First-principles data

* non-crystalline InGaZnO₄, O atom (bonded to 2 In, 1 Ga and 1 Zn; 3.80 Å from the defect) at an O vacancy holding two H (charge 0; as two H on metals; the missing O was bonded to 1 In, 1 Ga and 1 Zn; nearest metals Ga at 1.8 Å, Zn at 2.2 Å, In at 2.3 Å, Zn at 2.8 Å and Ga at 3.6 Å): HSE06 on r²SCAN geometries (remark: such values missed their lab check; a learned potential made the glass; includes a lasting rearrangement of the glass) ¹⁷O quadrupole coupling constant (C_Q) -3.47 MHz